First-principles data

hexagonal ordered W0.25Mo0.75S2 (P-6m2), on the lattice of WMo3Se8 by DFT (PBE) -> CBM effective mass 0.59 mₑ
monoclinic ordered Sn0.5Ge0.5S0.25Se0.75 (Pm), +3% biaxial strain in the (001) plane, other dimensions held by r²SCAN+rVV10 (remark: doubtful) -> CBM effective mass 0.34 mₑ
tetragonal ordered In0.5Ga0.5N (P-4m2) by PBE+D3(BJ) (remark: doubtful: the gap is so narrow that the bands may be inverted) -> CBM effective mass 0.04 mₑ
O2PbSn, isolated sheet by DFT (PBE) -> CBM effective mass 0.52 mₑ
monoclinic Mg2NbO6Y (Cc) by r2SCAN meta-GGA (remark: doubtful) -> CBM effective mass 4.49 mₑ
orthorhombic HfO8Sn3 (C222), -0.75% biaxial strain in the (001) plane by DFT (PBEsol) -> CBM effective mass 0.32 mₑ
ferroelectric LiO3Ta (R3c), -1% uniaxial strain along [11-20] by DFT (PBEsol) (remark: doubtful) -> CBM effective mass 0.88 mₑ
monoclinic Ge2O8PbSi (P2) by DFT (PBE) -> CBM effective mass 0.17 mₑ
Mg2CdZnSe4 (Pm) by r²SCAN+D3(BJ) -> CBM effective mass 0.18 mₑ
rhombohedral FeLa2NaO6 (R-3), +1% biaxial strain in the (11-20) plane by DFT (PBEsol) (remark: doubtful) -> CBM effective mass 1.35 mₑ
rhombohedral ordered MgPbTe0.5Se1.5 (R3m) by DFT (PBEsol) -> CBM effective mass 0.47 mₑ
ordered InTe0.5Se0.375S0.125, isolated sheet, +3% biaxial strain in its plane by DFT (PBE) -> CBM effective mass 0.19 mₑ
orthorhombic ISSb (Pnma) by PBE+D3(BJ) -> CBM effective mass 0.33 mₑ
Pb2HfSnO6 (Pmm2) by DFT (PBE) -> CBM effective mass 0.34 mₑ
orthorhombic MgO8SnTa2 (Amm2), -1% biaxial strain in the (010) plane by DFT (PBE) -> CBM effective mass 1.00 mₑ
orthorhombic Ba2O6SnTi (Pmm2), +1.2% biaxial strain in the (100) plane by DFT (PBE) -> CBM effective mass 0.35 mₑ
tetragonal Ag4KO4Sc (I-4m2), at 5 GPa by DFT (PBEsol) -> CBM effective mass 0.27 mₑ
LaOI (P4/nmm) by DFT (PBE) -> CBM effective mass 0.82 mₑ
tetragonal ordered Li3OCl0.5Br0.5 (P4/mmm), -1% biaxial strain in the (001) plane by DFT (PBEsol) -> CBM effective mass 0.43 mₑ
trigonal ordered AlTe0.25Se0.25S0.5 (P3m1) by PBE+D3(BJ) (remark: doubtful: the gap is so narrow that the bands may be inverted) -> CBM effective mass 0.48 mₑ
cubic Lu2O7Si2 (Fd-3m) by MS2 -> CBM effective mass 1.18 mₑ
rhombohedral ordered PbHf0.5Ti0.5O3 (R3m) by MS2 (remark: doubtful) -> CBM effective mass 1.20 mₑ
rhombohedral Ga3Mg2O8Sc (R-3m) by DFT (PBEsol) -> CBM effective mass 0.31 mₑ
monoclinic ordered Hf0.5Ti0.5O2 (P2_1/m), on the lattice of HfZrO4 by DFT (PBE) -> CBM effective mass 1.19 mₑ
monoclinic ordered Ca0.5Ba0.5O2 (P2_1/c) by DFT (PBEsol) -> CBM effective mass 0.84 mₑ
rhombohedral AgCl2Li (R-3m) by DFT (PBE) -> CBM effective mass 0.39 mₑ
Ga4B3P7 (Cm), +1.5% uniaxial strain along [001] by DFT (PBE) -> CBM effective mass 0.33 mₑ
rhombohedral BiGeS4Sb (R3m) by r2SCAN meta-GGA (remark: doubtful: the gap is so narrow that the bands may be inverted) -> CBM effective mass 0.44 mₑ
Ruddlesden-Popper O4SnSr2 (I4/mmm) by PBEsol+D3 -> CBM effective mass 0.35 mₑ
hexagonal N2SZr2 (P6_3/mmc), +3% uniaxial strain along [1-100] by DFT (PBEsol) -> CBM effective mass 0.44 mₑ
trigonal BrNZn2 (P3m1) by r²SCAN+D4 -> CBM effective mass 0.11 mₑ
monoclinic Cu2O2Pb (C2/c), -0.75% biaxial strain in the (010) plane by r2SCAN meta-GGA -> CBM effective mass 0.41 mₑ